{"formula": "GaN (wurtzite), Mg content 4.17% and Sn content 4.17% of cation sites", "case": "cell and ions relaxed to zero stress, one Ga44Mg2Sn2N48 SQS cell, single ferroelectric domain", "xc": "r2SCAN meta-GGA", "remark": "the same calculation in r2SCAN+rVV10 missed its lab check", "piezoelectric coefficient d33 [pm/V]": 2.9, "piezoelectric coefficient d31 [pm/V]": -1.5, "piezoelectric coefficient d15 [pm/V]": -3.2, "effective piezoelectric coefficient d33,f of a clamped film along c [pm/V]": 2.12}
{"formula": "polar orthorhombic (Pca21) Hf0.5Zr0.5O2 with La on 12.5% of the cation sites and Nb on 12.5% of the cation sites", "case": "fully relaxed, one Hf12Zr12La4Nb4O64 special quasirandom structure (SQS), single-domain, x_1 along the long axis and x_3 along P, with P referenced to fluorite", "xc": "DFT-LDA", "remark": "not checked against measurements; uncertain, as one strain is very soft; linear only in small strains", "piezoelectric coefficient d33 [pm/V]": -9.4, "piezoelectric coefficient d31 [pm/V]": -3.5, "piezoelectric coefficient d32 [pm/V]": 0.0, "piezoelectric coefficient d15 [pm/V]": -3.3, "piezoelectric coefficient d24 [pm/V]": 11.7}
{"formula": "wurtzite Al0.75Sc0.25N with Ga on 8.33% of the cation sites", "case": "stress-free, one quasi-random Al32Sc12Ga4N48 cell, single domain", "xc": "DFT-LDA", "remark": "the same calculation in r2SCAN+rVV10 missed its lab check", "piezoelectric coefficient d33 [pm/V]": 16.8, "piezoelectric coefficient d31 [pm/V]": -6.3, "piezoelectric coefficient d15 [pm/V]": -3.0, "effective piezoelectric coefficient d33,f of a clamped film along c [pm/V]": 9.72}
{"formula": "Ga-doped wurtzite Al0.75Sc0.25N with Ga on 50% of cation sites", "case": "cell and ions relaxed to zero stress, one Ga24Sc12Al12N48 SQS cell, single ferroelectric domain", "xc": "r2SCAN meta-GGA", "remark": "the same calculation in r2SCAN+rVV10 missed its lab check", "piezoelectric coefficient d33 [pm/V]": 9.3, "piezoelectric coefficient d31 [pm/V]": -3.7, "piezoelectric coefficient d15 [pm/V]": -2.9, "effective piezoelectric coefficient d33,f of a clamped film along c [pm/V]": 5.97}
{"formula": "polar Pca2₁ phase of Hf0.5Zr0.5O2 with 6.25 cat.% Yb and compensating vacancies on 1.56% of O sites", "case": "fully relaxed, one Hf15Zr15Yb2O63 special quasirandom structure (SQS), single-domain, x_1 along the long axis and x_3 along P, with P referenced to fluorite", "xc": "r2SCAN meta-GGA", "remark": "not checked against measurements", "piezoelectric coefficient d33 [pm/V]": -1.5, "piezoelectric coefficient d31 [pm/V]": -2.8, "piezoelectric coefficient d32 [pm/V]": -2.4, "piezoelectric coefficient d15 [pm/V]": -2.9, "piezoelectric coefficient d24 [pm/V]": 7.6, "effective piezoelectric coefficient d33,f of a clamped film along c [pm/V]": -3.12}
{"formula": "polar orthorhombic (Pca21) Hf0.5Zr0.5O2 with Ti on 25% of the cation sites", "case": "fully relaxed, one Hf12Zr12Ti8O64 special quasirandom structure (SQS), single-domain, x_1 along the long axis and x_3 along P, with P referenced to fluorite", "xc": "DFT (PBEsol)", "remark": "not checked against measurements", "piezoelectric coefficient d33 [pm/V]": -2.9, "piezoelectric coefficient d31 [pm/V]": -15.5, "piezoelectric coefficient d32 [pm/V]": -3.4, "piezoelectric coefficient d15 [pm/V]": -15.7, "piezoelectric coefficient d24 [pm/V]": 11.5, "effective piezoelectric coefficient d33,f of a clamped film along c [pm/V]": -6.25}
{"formula": "hexagonal wurtzite Al0.67Sc0.33N with a cation-site Ti fraction of 2.08% and an anion-site C fraction of 2.08%", "case": "cell and ions relaxed to zero stress, one Al31Sc16TiCN47 SQS cell, single ferroelectric domain", "xc": "DFT-LDA", "remark": "the same calculation in r2SCAN+rVV10 missed its lab check", "piezoelectric coefficient d33 [pm/V]": 37.3, "piezoelectric coefficient d31 [pm/V]": -13.0, "piezoelectric coefficient d15 [pm/V]": -2.3, "effective piezoelectric coefficient d33,f of a clamped film along c [pm/V]": 16.66}
{"formula": "Y-doped wurtzite Al0.83Sc0.17N with Y on 16.7% of cation sites", "case": "cell and ions relaxed to zero stress, one Al32Sc8Y8N48 SQS cell, single ferroelectric domain", "xc": "r²SCAN+rVV10", "remark": "this method missed its lab check", "piezoelectric coefficient d33 [pm/V]": 18.0, "piezoelectric coefficient d31 [pm/V]": -7.1, "piezoelectric coefficient d15 [pm/V]": -3.9, "effective piezoelectric coefficient d33,f of a clamped film along c [pm/V]": 10.03}
{"formula": "polar orthorhombic (Pca21) HfO2 with N on 6.25% of the anion sites and compensating vacancies on 3.12% of the O sites", "case": "cell and ions relaxed to zero stress, Hf32O58N4 cell, single-domain state, 1 along the long axis, 3 along P measured from the fluorite phase", "xc": "r²SCAN+rVV10", "remark": "not checked against measurements", "piezoelectric coefficient d33 [pm/V]": -0.2, "piezoelectric coefficient d31 [pm/V]": 0.0, "piezoelectric coefficient d32 [pm/V]": -2.1, "piezoelectric coefficient d15 [pm/V]": -0.7, "piezoelectric coefficient d24 [pm/V]": 11.6, "effective piezoelectric coefficient d33,f of a clamped film along c [pm/V]": -0.87}
{"formula": "polar orthorhombic (Pca21) Hf0.5Zr0.5O2 with Ta on 3.12% of the cation sites and N on 1.56% of the anion sites", "case": "stress-free, one quasi-random Zr16Hf15TaO63N cell, single domain, axis 1 the long one and 3 along the polarization as counted from fluorite", "xc": "DFT (PBEsol)", "remark": "not checked against measurements", "piezoelectric coefficient d33 [pm/V]": -2.0, "piezoelectric coefficient d31 [pm/V]": -2.8, "piezoelectric coefficient d32 [pm/V]": -2.4, "piezoelectric coefficient d15 [pm/V]": -3.1, "piezoelectric coefficient d24 [pm/V]": 8.8, "effective piezoelectric coefficient d33,f of a clamped film along c [pm/V]": -3.67}
{"formula": "AlN (wurtzite), Mg content 25% and Si content 25% of cation sites", "case": "cell and ions relaxed to zero stress, one Al24Mg12Si12N48 SQS cell, single ferroelectric domain", "xc": "HSE06 hybrid DFT", "remark": "the same calculation in r2SCAN+rVV10 missed its lab check", "piezoelectric coefficient d33 [pm/V]": 6.0, "piezoelectric coefficient d31 [pm/V]": -2.4, "piezoelectric coefficient d15 [pm/V]": -2.6, "effective piezoelectric coefficient d33,f of a clamped film along c [pm/V]": 4.43}
{"formula": "wurtzite GaN with Sc on 29.2% of the cation sites", "case": "stress-free, one quasi-random Ga34Sc14N48 cell, single domain", "xc": "HSE06 hybrid DFT", "remark": "the same calculation in r2SCAN+rVV10 missed its lab check", "piezoelectric coefficient d33 [pm/V]": 9.1, "piezoelectric coefficient d31 [pm/V]": -3.6, "piezoelectric coefficient d15 [pm/V]": -3.0, "effective piezoelectric coefficient d33,f of a clamped film along c [pm/V]": 5.78}
{"formula": "polar orthorhombic (Pca21) ZrO2 with Sc on 12.5% of the cation sites and Ta on 12.5% of the cation sites", "case": "fully relaxed, one Zr24Sc4Ta4O64 special quasirandom structure (SQS), single-domain, x_1 along the long axis and x_3 along P, with P referenced to fluorite", "xc": "DFT (PBEsol)", "remark": "not checked against measurements", "piezoelectric coefficient d33 [pm/V]": -2.3, "piezoelectric coefficient d31 [pm/V]": -3.8, "piezoelectric coefficient d32 [pm/V]": -2.8, "piezoelectric coefficient d15 [pm/V]": -4.1, "piezoelectric coefficient d24 [pm/V]": 9.3, "effective piezoelectric coefficient d33,f of a clamped film along c [pm/V]": -4.30}
{"formula": "wurtzite GaN with Be on 25% of the cation sites and Sn on 25% of the cation sites", "case": "stress-free, one quasi-random Ga24Be12Sn12N48 cell, single domain", "xc": "DFT-LDA", "remark": "the same calculation in r2SCAN+rVV10 missed its lab check", "piezoelectric coefficient d33 [pm/V]": 4.8, "piezoelectric coefficient d31 [pm/V]": -2.4, "piezoelectric coefficient d15 [pm/V]": -3.2, "effective piezoelectric coefficient d33,f of a clamped film along c [pm/V]": 3.36}
{"formula": "AlN (wurtzite), Ca content 12.5% and Zr content 12.5% of cation sites", "case": "cell and ions relaxed to zero stress, one Al36Ca6Zr6N48 SQS cell, single ferroelectric domain", "xc": "r2SCAN meta-GGA", "remark": "the same calculation in r2SCAN+rVV10 missed its lab check", "piezoelectric coefficient d33 [pm/V]": 12.6, "piezoelectric coefficient d31 [pm/V]": -4.8, "piezoelectric coefficient d15 [pm/V]": -3.0, "effective piezoelectric coefficient d33,f of a clamped film along c [pm/V]": 7.97}
{"formula": "GaN (wurtzite), Zn content 16.7% and Nb content 8.33% of cation sites", "case": "cell and ions relaxed to zero stress, one Ga36Zn8Nb4N48 SQS cell, single ferroelectric domain", "xc": "HSE06 hybrid DFT", "remark": "the same calculation in r2SCAN+rVV10 missed its lab check", "piezoelectric coefficient d33 [pm/V]": 3.4, "piezoelectric coefficient d31 [pm/V]": -1.5, "piezoelectric coefficient d15 [pm/V]": -2.6, "effective piezoelectric coefficient d33,f of a clamped film along c [pm/V]": 2.53}
{"formula": "polar Pca2₁ phase of ZrO2 with 18.8 cat.% Sm and compensating vacancies on 4.69% of O sites", "case": "fully relaxed, one Zr26Sm6O61 special quasirandom structure (SQS), single-domain, x_1 along the long axis and x_3 along P, with P referenced to fluorite", "xc": "r²SCAN+rVV10", "remark": "not checked against measurements; the polar phase is strongly distorted", "piezoelectric coefficient d33 [pm/V]": 0.7, "piezoelectric coefficient d31 [pm/V]": 1.6, "piezoelectric coefficient d32 [pm/V]": -2.3, "piezoelectric coefficient d15 [pm/V]": 4.0, "piezoelectric coefficient d24 [pm/V]": 10.1, "effective piezoelectric coefficient d33,f of a clamped film along c [pm/V]": 0.18}
{"formula": "cation–anion codoped Pca2₁ ZrO2 (Sc on 12.5% of cation sites, F on 6.25% of anion sites)", "case": "fully relaxed, one Zr28Sc4O60F4 special quasirandom structure (SQS), single-domain, x_1 along the long axis and x_3 along P, with P referenced to fluorite", "xc": "HSE06 hybrid DFT", "remark": "not checked against measurements", "piezoelectric coefficient d33 [pm/V]": -1.1, "piezoelectric coefficient d31 [pm/V]": -4.2, "piezoelectric coefficient d32 [pm/V]": -2.5, "piezoelectric coefficient d15 [pm/V]": -4.7, "piezoelectric coefficient d24 [pm/V]": 5.9, "effective piezoelectric coefficient d33,f of a clamped film along c [pm/V]": -2.95}
{"formula": "AlN (wurtzite), Ca content 25% and Ge content 25% of cation sites", "case": "cell and ions relaxed to zero stress, one Al24Ca12Ge12N48 SQS cell, single ferroelectric domain", "xc": "r²SCAN+rVV10", "remark": "this method missed its lab check", "piezoelectric coefficient d33 [pm/V]": 8.4, "piezoelectric coefficient d31 [pm/V]": -3.7, "piezoelectric coefficient d15 [pm/V]": -3.7, "effective piezoelectric coefficient d33,f of a clamped film along c [pm/V]": 5.39}
{"formula": "wurtzite-type GaN with Sc substituting 16.7% of the cations in c-axis-oriented columns", "case": "Ga40Sc8N48 supercell, zero stress, monodomain", "xc": "DFT-LDA", "remark": "the same calculation in r2SCAN+rVV10 missed its lab check", "piezoelectric coefficient d33 [pm/V]": 5.7, "piezoelectric coefficient d31 [pm/V]": -2.5, "piezoelectric coefficient d15 [pm/V]": -3.7, "effective piezoelectric coefficient d33,f of a clamped film along c [pm/V]": 3.87}
{"formula": "wurtzite AlN with Er on 50% of the cation sites", "case": "stress-free, one quasi-random Al24Er24N48 cell, single domain", "xc": "r2SCAN meta-GGA", "remark": "the same calculation in r2SCAN+rVV10 missed its lab check", "piezoelectric coefficient d33 [pm/V]": 31.9, "piezoelectric coefficient d31 [pm/V]": -12.9, "piezoelectric coefficient d15 [pm/V]": -2.9, "effective piezoelectric coefficient d33,f of a clamped film along c [pm/V]": 14.38}
{"formula": "polar Pca2₁ phase of Hf0.5Zr0.5O2 with 9.38 cat.% Sr and compensating vacancies on 4.69% of O sites", "case": "fully relaxed, one Zr15Hf14Sr3O61 special quasirandom structure (SQS), single-domain, x_1 along the long axis and x_3 along P, with P referenced to fluorite", "xc": "HSE06 hybrid DFT", "remark": "not checked against measurements", "piezoelectric coefficient d33 [pm/V]": -2.2, "piezoelectric coefficient d31 [pm/V]": -1.7, "piezoelectric coefficient d32 [pm/V]": -2.4, "piezoelectric coefficient d15 [pm/V]": 1.3, "piezoelectric coefficient d24 [pm/V]": 7.4, "effective piezoelectric coefficient d33,f of a clamped film along c [pm/V]": -3.44}
{"formula": "AlN (wurtzite), Zn content 4.17% and Ta content 2.08% of cation sites", "case": "cell and ions relaxed to zero stress, one Al45Zn2TaN48 SQS cell, single ferroelectric domain", "xc": "DFT-LDA", "remark": "the same calculation in r2SCAN+rVV10 missed its lab check", "piezoelectric coefficient d33 [pm/V]": 6.6, "piezoelectric coefficient d31 [pm/V]": -2.7, "piezoelectric coefficient d15 [pm/V]": -3.3, "effective piezoelectric coefficient d33,f of a clamped film along c [pm/V]": 4.84}
{"formula": "polar orthorhombic (Pca21) Hf0.5Zr0.5O2 with Ga on 12.5% of the cation sites and Ta on 12.5% of the cation sites", "case": "fully relaxed, one Hf12Zr12Ga4Ta4O64 special quasirandom structure (SQS), single-domain, x_1 along the long axis and x_3 along P, with P referenced to fluorite", "xc": "HSE06 hybrid DFT", "remark": "not checked against measurements; the polar phase is strongly distorted; uncertain, as one strain is very soft; functionals disagree widely", "piezoelectric coefficient d33 [pm/V]": -6.8}